Formula & Symmetry & System & Functional & Remark & Result & experimental value \\
\hline
Ti$_{4}$BeN$_{2}$ & Cmcm & - & phonons alone in r2SCAN, at 300 K & - & mean free path of conduction electrons at 300 K with the r2SCAN meta-GGA 6.1 nm & - \\
FeB2 & Pnma & - & r2SCAN meta-GGA & - & average sound velocity v$_{m}$ 7.15 km/s; maximum speed of sound in any direction 11.30 km/s; minimum acoustic velocity v$_{min}$ over all propagation directions 6.08 km/s; longitudinal acoustic impedance of the polycrystalline aggregate 63.6 MRayl; Cahill's glass limit of the phonon thermal conductivity at 300 K 1.94 W/(m K) & - \\
Ba$_{4}$InO & Cmcm & - & r2SCAN meta-GGA & - & energy width of the hyperbolic regime 0.00 eV; metric chroma (C*) 7; CIE L* 71; a* (CIE 1976 L*a*b*) 1; CIE b* 6; solar absorptance α$_{s}$ (flat surface) 53 % & - \\
ScSI & Pmmn & - & G0W0 from r2SCAN & - & G₀W₀ onset energy for fast impact ionization by hot electrons 5.85 eV; theoretical G₀W₀ QP energy gap taken as input to the ionization rates 3.37 eV; hole energy at the onset of rapid impact ionization from G₀W₀ 11.7 eV; hot-electron lifetime 15 eV above the conduction band edge (G0W0) 0.59 fs & - \\
gray arsenic & - & - & r2SCAN+rVV10 & - & magnetization M 0.00 μB per atom & - \\
K$_{2}$MnO$_{4}$ (potassium manganate) & Pnma & - & r2SCAN+U & - & enthalpy of formation -1.69 eV atom⁻¹ & formation enthalpy = -1180 kJ/mol, or -1.747 eV/atom (orthorhombic) \\
Sc3GaC & Pm-3m & - & r2SCAN meta-GGA & - & magnetization M 0.00 μB per atom & - \\
Y$_{3}$Ge$_{6}$N$_{11}$ & P4bm & - & r2SCAN meta-GGA & - & theoretical smallest direct band-gap energy E$_{g}$,dir 3.33 eV & - \\
ZrTaO4 & P21/c & - & r2SCAN+rVV10 & the magnetic order is undecided & magnetization M 0.08 μB per atom & - \\
HgZnTeS & R3m & - & r2SCAN meta-GGA & - & phonon mean free path at which the normalized cumulative κ$_{L}$ reaches 0.5 (BTE with r2SCAN, T = 300 K) 23.2 nm; τ$_{4ph}$⁻¹/τ$_{tot}$⁻¹ for heat-carrying modes (r2SCAN-BTE, T = 300 K) 35.4 % & - \\
ScPdGe & P$\bar{6}$2m & - & r2SCAN+rVV10 & - & intermediate principal plasma energy normalized to the largest 0.65; solar absorptance α$_{s}$ (flat surface) 50 %; daylight transmittance at a film thickness of 10 nm 30 %; −ε′/ε″ (633 nm) 0.00; reflectance at 633 nm 48 %; 633 nm reflectivity contrast between light polarizations 6 points & - \\
double perovskite La$_{2}$MgZrO$_{6}$ & - & - & r2SCAN+U & - & cell volume per atom 13.3 Å3/atom & - \\
cubic calcium hexafluorozirconate & - & - & r2SCAN meta-GGA & - & crystal density 2.63 g cm⁻³; formation energy ΔE$_{cp}$ relative to the most competing phases 37 meV per atom; cohesive energy (E$_{coh}$) 5.72 eV atom⁻¹ & - \\
AgCuAl$_{2}$S$_{4}$ & I$\bar{4}$ & temperature: 300 & r2SCAN+rVV10 & - & lattice thermal conductivity along the c axis at 300 K (BTE, r2SCAN) 1.89 W/(m K) & - \\
ZnAlSbTe & Pmm2 & - & r2SCAN+rVV10 & - & enthalpy of formation -0.34 eV atom⁻¹ & - \\
Fe$_{5}$Ge(01$\bar{1}$1) surface & P$\bar{3}$m1 & - & r2SCAN meta-GGA & - & workfunction 3.97 eV & - \\